We ran RPA@PBEsol on HfRuCoAl [F-43m, cubic] (remark: doubtful: it includes the strain energy of another functional's geometry) and found that its formation energy per atom is -0.66 eV atom⁻¹.

We ran DFT-r2SCAN on Pt2Cu5Ag [I4/mmm] and found that its formation energy per atom is -0.08 eV atom⁻¹.

We ran SevenNet-0 (machine-learned potential) on CuHg2GaSe4 [I-4, tetragonal] and found that its formation energy per atom is -0.35 eV atom⁻¹.

When IrPtNi2Ge2 [P4mm, tetragonal] is calculated with DFT-PBEsol, the formation energy per atom is -0.31 eV atom⁻¹.

We ran MACE-MPA-0 (machine-learned potential) on HfPtPd2 [P4/mmm] and found that its formation energy per atom is -0.96 eV atom⁻¹.

When Ba2Zn3Al [Cm, monoclinic] is calculated with DFT-PBEsol, the formation energy per atom is -0.18 eV atom⁻¹.

We ran DFT-r2SCAN on barium pyroarsenate (Ba2As2O7) [Imma, orthorhombic] and found that its formation energy per atom is -1.91 eV atom⁻¹.

When CdAl2SnO6 [P-3m1] is calculated with HSE06+D3(BJ) (remark: doubtful: it includes the strain energy of another functional's geometry), the formation energy per atom is -2.12 eV atom⁻¹.